First-principles data

## HgSH (P21/c)
r²SCAN+D4 results
lattice energy: 138.0 kJ/mol